Computed values

LDA run on Al3In3N4P2 (P3m1, trigonal) finished: density of states within about 0.4 eV of the Fermi energy = 0.089 states/eV per atom
rVV10 run on ordered Ge1.5Si1.5N4 (P-6, hexagonal), neutral Ge_i center, 28-atom host supercell, chemical potentials taken from the elemental phases (remark: doubtful: it includes the strain energy of another functional's geometry) finished: formation enthalpy = 5.10 eV